SnS2, two-dimensional (2D) nanosheet, double layer, interlayer rotation 180°, S over a subsurface S site
functional: HSE
computed E_g^dir: 2.504 eV

PbI2, sheet, two layers, turned 180°, I over a deeper I
functional: PBE+D3(BJ)
computed E_g^dir: 2.469 eV

SnSb2Te4, two-dimensional (2D) nanosheet, double layer, interlayer rotation 180°, Te–Te eclipsed across the interface
functional: HSE06@PBE
computed E_g^dir: 0.895 eV

MoTe2, two-dimensional (2D) nanosheet, two monolayers stacked with a 180° twist, tellurium over hollow sites
functional: HSE
computed E_g^dir: 1.607 eV

InS, two-dimensional (2D) nanosheet, 2L, parallel orientation, S eclipsing S
functional: BLYP
computed E_g^dir: 1.575 eV

MoSe2, two-dimensional (2D) nanosheet, 2L, parallel orientation, Se eclipsing Se
functional: PBE+D2
computed E_g^dir: 1.433 eV

Sb2SeTe2, sheet, two layers, parallel, Te over Te
functional: PBE+D3(BJ)
computed E_g^dir: 0.394 eV

WS2, two-dimensional (2D) nanosheet, double layer, interlayer rotation 180°, S–S eclipsed across the interface
functional: GGA-PBEsol
computed E_g^dir: 1.978 eV

BiInSeTe2, two-dimensional (2D) nanosheet
functional: PBEsol+D3
computed E_g^dir: 0.769 eV

WSSe, two-dimensional (2D) nanosheet, 2L, θ = 180°, S atop Se
functional: HSE06@PBE
computed E_g^dir: 1.690 eV

InGaTe2, sheet, two layers, turned 180°, Te over a hollow
functional: HSE06@PBE
computed E_g^dir: 1.354 eV

WTe2, two-dimensional (2D) nanosheet, parallel-stacked bilayer, Te on top of W
functional: HSE
remark: doubtful: the step to a band edge, which was taken from another method's bands, may not hold here
computed E_g^dir: 1.560 eV

GeBiSbTe4, two-dimensional (2D) nanosheet, parallel-stacked bilayer, Te on top of Ge
functional: LDA
remark: doubtful: the gap is so narrow that the bands may be crossed or inverted
computed E_g^dir: 0.082 eV

In2TeSe, two-dimensional (2D) nanosheet, parallel-stacked bilayer, Se on top of Te
functional: HSE
computed E_g^dir: 1.573 eV

PtSSe, sheet, two layers, turned 180°, Se over Se
functional: LDA
computed E_g^dir: 1.103 eV

GaSe, sheet, two layers, turned 180°, Se over a hollow
functional: GLLB-SC
computed E_g^dir: 2.436 eV

ZrSeTe, two-dimensional (2D) nanosheet, two monolayers stacked with a 180° twist, tellurium over hollow sites
functional: HSEsol
computed E_g^dir: 0.976 eV

GaS, two-dimensional (2D) nanosheet, two monolayers stacked with a 180° twist, sulfur over hollow sites
functional: HSE06@PBE
computed E_g^dir: 2.992 eV

CdF2, two-dimensional (2D) nanosheet, 2L, θ = 180°, F atop Cd
functional: HSEsol
computed E_g^dir: 5.244 eV

Sb2SSeTe, sheet, two layers, turned 180°, Te over Sb
functional: LDA
computed E_g^dir: 0.455 eV

BiSbSeTe2, two-dimensional (2D) nanosheet
functional: PBEsol+D3
computed E_g^dir: 1.088 eV

InSe, sheet, two layers, turned 180°, Se over Se
functional: r²SCAN
computed E_g^dir: 1.642 eV

BiSbSTe2, two-dimensional (2D) nanosheet, double layer, interlayer rotation 180°, Te–Te eclipsed across the interface
functional: HSE06@PBE
computed E_g^dir: 1.196 eV

PtTe2, sheet, two layers, turned 180°, Te over Te
functional: HSE06@PBE
computed E_g^dir: 0.870 eV

InGaS2, sheet, two layers, turned 180°, S over S
functional: HSE06+D3(BJ)
computed E_g^dir: 2.513 eV

SnBiSbS4, two-dimensional (2D) nanosheet, parallel-stacked bilayer, S on top of Sb
functional: LDA
computed E_g^dir: 0.562 eV

HfSSe, two-dimensional (2D) nanosheet, 2L, parallel orientation, S eclipsing S
functional: PBE0@PBE
computed E_g^dir: 3.214 eV

Ge2SbBiSe5, two-dimensional (2D) nanosheet, 2L, parallel orientation, Se eclipsing Se
functional: RPBE
computed E_g^dir: 0.661 eV

InGaSSe, two-dimensional (2D) nanosheet, 2L, θ = 180°, Se atop In
functional: LDA (VWN)
computed E_g^dir: 1.156 eV

Bi2SeTe2, sheet, two layers, parallel, Te over Se
functional: PBE+D3(BJ)
computed E_g^dir: 0.552 eV

Zn2PI, sheet
functional: PBE+D3
computed E_g^dir: 1.132 eV

Al2SeS, two-dimensional (2D) nanosheet
functional: revPBE+D3(BJ)
computed E_g^dir: 2.758 eV